{"formula": "Hg2 S3 Se2 Zn3", "sg": "R3m", "xc": "r2SCAN", "mean electron mass [m_e]": 0.07}
{"formula": "wurtzite BeO", "sg": "P63mc", "case": "+1% uniaxial strain along [1-100]", "xc": "SG4", "remark": "without LO-TO splitting", "top optical phonon [cm-1]": 865, "lab value": "unstrained BeO (bromellite, P63mc): highest zone-centre phonon 1097 cm⁻¹ (Raman)"}